rhombohedral Cu$_{2}$MgRh$_{4}$S$_{8}$ in R$\bar{3}$m by HSE06 -> electronic dielectric constant 11.2, refractive index 3.34, birefringence magnitude 0.046, below-bandgap Fresnel reflectance 0.291, high-frequency polarizability α$_{∞}$ 45.7 Å³ per formula unit